Simulation summary

Crystal; Space group; System; Theory; Remark; Surface energy [J/m²]
LuPtSn; P-62m; (10-10) surface, 6.4 Å film; PET-OMat-S (machine-learned potential); -; 1.17
CaPt6B2; P6/mmm; (10-11) surface, 10.8 Å film; HSE06; doubtful: it includes the strain energy of another functional's geometry; 1.71
WMnFeAl; F-43m; (110)-oriented surface, 4.1 Å thin film; PBEsol+SOC; -; 2.86
tin dioxide; Pnma; (001)-oriented surface, 16.9 Å thin film; vdW-DF2; doubtful: it includes the strain energy of another functional's geometry; 0.69
Cs3ClBr2; P-3m1; (10-10)-oriented surface, 4.3 Å thin film; vdW-DF3-opt2; doubtful: it includes the strain energy of another functional's geometry; 0.26
Hf3Nb2C3N2; I4/mmm; (110)-oriented surface, 9.0 Å thin film; MACE-MPA-0 (machine-learned potential); -; 1.73
Mg2Pb3S3Se2; R-3m; (11-20) surface, 4.0 Å film; AM05; doubtful: it includes the strain energy of another functional's geometry; 0.27
CrGeO4; I41md; (110) surface, 8.8 Å film; N12; doubtful: it includes the strain energy of another functional's geometry; 0.98
Cs2KI3; P-3m1; (11-20)-oriented surface, 7.9 Å thin film; PET-OMat-S (machine-learned potential); -; 0.13
Sc2N; I41/amd; (001) surface, 4.7 Å film; r²SCAN; -; 1.29
V3W3N4; P4mm; (110)-oriented surface, 4.1 Å thin film; MS-B86bl; doubtful: it includes the strain energy of another functional's geometry; 1.43
RuRh2Pt; I4/mmm; (100)-oriented surface, 5.7 Å thin film; HSE06; doubtful: it includes the strain energy of another functional's geometry; 2.73